Computed values

r2SCAN+rVV10 gives Al(001) on a TaN(110) (rock salt type) substrate a film–substrate separation of 2.09 Å.
r2SCAN+rVV10 predicts that Cd(0001) on a BN(0001) (layered boron nitride type) substrate has a film–substrate separation of 3.63 Å.
r2SCAN+rVV10 predicts that Sb(0001) on a wolframite-type InTaO4(010) substrate has a film–substrate separation of 2.38 Å.
r2SCAN+rVV10 predicts that Rh(001) on a matlockite-type BiOCl(001) substrate has a film–substrate separation of 2.11 Å.
r2SCAN+rVV10 gives Au(111) on an orthorhombic perovskite-type SrHfO3(001) substrate a film–substrate separation of 2.22 Å.
r2SCAN+rVV10 gives Bi(0001) on an Al2O3(01−12) (corundum type) substrate a film–substrate separation of 2.76 Å.
r2SCAN+rVV10 predicts that Ta(110) on a lithium niobate-type LiTaO3(11−20) substrate has a film–substrate separation of 1.30 Å.
r2SCAN+rVV10 predicts that Co(0001) on a ruthenium diboride-type RuB2(110) substrate has a film–substrate separation of 1.64 Å.
r2SCAN+rVV10 predicts that RuAl(110) on Zr-ended SrZrO3(101) (orthorhombic perovskite structure) has a film–substrate separation of 2.20 Å.
r2SCAN+rVV10 predicts that Rh(111) on an orthorhombic perovskite-type LaGaO3(120) substrate has a film–substrate separation of 1.87 Å.
r2SCAN+rVV10 gives Au(111) on a scheelite-type CaMoO4(001) substrate a film–substrate separation of 2.59 Å.
r2SCAN+rVV10 predicts that Ca(001) on Sc2O3(110) (bixbyite structure) has a film–substrate separation of 1.74 Å.
r2SCAN+rVV10 gives CuZn(110) on a Sr-terminated orthorhombic perovskite-type SrSnO3(010) substrate a film–substrate separation of 2.61 Å.
r2SCAN+rVV10 gives Bi(0001) on AlN(10−10) (wurtzite structure) a film–substrate separation of 2.64 Å.
r2SCAN+rVV10 predicts that Cr(110) on a TiO2-terminated cubic perovskite-type SrTiO3(001) substrate has a film–substrate separation of 1.47 Å.
r2SCAN+rVV10 gives Cr(110) on HfC(110) (rock salt structure) a film–substrate separation of 1.58 Å.
r2SCAN+rVV10 predicts that Pt(111) on a pseudobrookite-type Ta3N5(110) substrate has a film–substrate separation of 1.90 Å.
r2SCAN+rVV10 gives Ir(001) on a zircon-type ScPO4(100) substrate a film–substrate separation of 1.96 Å.
r2SCAN+rVV10 predicts that Al(001) on a rock salt-type NaF(110) substrate has a film–substrate separation of 2.23 Å.
r2SCAN+rVV10 gives Ag(001) on a C(001) (diamond type) substrate a film–substrate separation of 2.03 Å.
r2SCAN+rVV10 gives Pt(001) on a ZrO2(100) (polar orthorhombic hafnia type) substrate a film–substrate separation of 1.69 Å.
r2SCAN+rVV10 predicts that Rh(001) on a Pb-terminated tetragonal perovskite-type PbTiO3(100) substrate has a film–substrate separation of 2.23 Å.
r2SCAN+rVV10 gives Rh(001) on a rock salt-type NbN(110) substrate a film–substrate separation of 1.91 Å.